Calculated properties

| Compound | System | Functional | Remark | Initial-state O 1s core-level binding energy shift relative to the O average in the defect-free film [eV] | Initial-state O 1s core-level binding energy shift relative to the same atom in the defect-free structure [eV] |
|---|---|---|---|---|---|
| InGaZnO₄ in the amorphous phase | O atom (bonded to 3 Ga; 3.98 Å from the defect) at an O vacancy (charge 0; the missing O was bonded to 2 Ga and 1 Zn; nearest metals Ga at 1.6 Å, Zn at 1.6 Å, Ga at 1.7 Å, Zn at 3.1 Å and In at 3.3 Å) | DFT (r2SCAN) | not checked against measurements; a learned potential made the glass; with the core hole its sign may differ | 0.43 | -0.02 |
| amorphous In-Ga-Zn oxide (In:Ga:Zn = 1:1:4) | O atom (of a hydroxyl; neighbours Zn at 2.01 Å (which has 4 O), Zn at 2.02 Å (4 O), Zn at 2.17 Å (4 O); H at 0.974 Å; 0.97 Å from the defect) at an O vacancy holding two H (charge +2; as one H on metal and a hydroxyl; the missing O was bonded to 1 Ga and 2 Zn; nearest metals Ga at 1.8 Å, Zn at 1.9 Å, Zn at 2.9 Å, Ga at 3.3 Å and Zn at 3.4 Å) | DFT (r2SCAN) | not checked against measurements; a learned potential made the glass; without the cell's charged background, about 0.2 eV higher per unit of positive charge; with the core hole its sign may differ | 1.12 | 1.48 |
| a-GaZnO (Ga:Zn = 2:1) | O atom (bonded to 2 Ga and 1 Zn; 3.78 Å from the defect) at an O vacancy holding one H (charge -1; as H on metal; the missing O was bonded to 3 Ga; nearest metals Ga at 1.4 Å, Ga at 1.6 Å, Ga at 2.2 Å, Ga at 3.4 Å and Zn at 3.4 Å) | DFT (r2SCAN) | not checked against measurements; a learned potential made the glass; metals trap two of the electrons, and in HSE06 such forms are almost never as stable as charge +1; without the cell's charged background, about 0.2 eV higher per unit of positive charge; with the core hole its sign may differ | -0.37 | -0.04 |
| amorphous InGaZnO_x (In/Ga/Zn molar ratio 2/1/1) | O atom (bonded to 2 In and 2 Zn; 3.90 Å from the defect) at an O vacancy holding two H (charge +2; as one H on metal and a hydroxyl; the missing O was bonded to 2 In and 2 Zn; nearest metals Zn at 1.9 Å, In at 2.2 Å, In at 2.2 Å, Zn at 2.6 Å and Zn at 3.5 Å) | DFT (r2SCAN) | not checked against measurements; a learned potential made the glass; without the cell's charged background, about 0.2 eV higher per unit of positive charge; with the core hole its sign may differ | 0.70 | 0.11 |
| Ga₂O₃ in the amorphous phase | O atom (bonded to 3 Ga; 2.83 Å from the defect) at interstitial H (charge -1; as H on metal; nearest metals Ga at 1.5 Å, Ga at 2.7 Å, Ga at 2.9 Å, Ga at 3.1 Å and Ga at 3.4 Å) | DFT (r2SCAN) | not checked against measurements; a learned potential made the glass; usually not the lowest form at this charge; without the cell's charged background, about 0.2 eV higher per unit of positive charge; with the core hole its sign may differ | -0.13 | -0.35 |
| amorphous InGaZnO_x (In/Ga/Zn molar ratio 10/1/1) | O atom (bonded to 3 In; to 4 In without the defect; 2.59 Å from the defect) at interstitial H (charge -1; as a hydroxyl; nearest metals Zn at 2.5 Å, In at 2.6 Å, In at 2.7 Å, In at 3.4 Å and In at 3.6 Å) | DFT (r2SCAN) | not checked against measurements; a learned potential made the glass; it may ionize in a larger cell; metals trap two of the electrons, and in HSE06 such forms are almost never as stable as charge +1; includes a lasting rearrangement of the glass; without the cell's charged background, about 0.2 eV higher per unit of positive charge; with the core hole its sign may differ | -0.10 | -0.50 |